[DFT (PBEsol)] CoAgRu (Pmm2): reflectivity R(λ = 589 nm) = 70.27 %, 589 nm refractive index = 3.093, 193 nm refractive index = 1.030
[DFT (PBEsol)] PdCoAs (F-43m): reflectivity R(λ = 589 nm) = 40.25 %, extinction coefficient at 589 nm = 2.101, extinction coefficient at 193 nm = 1.372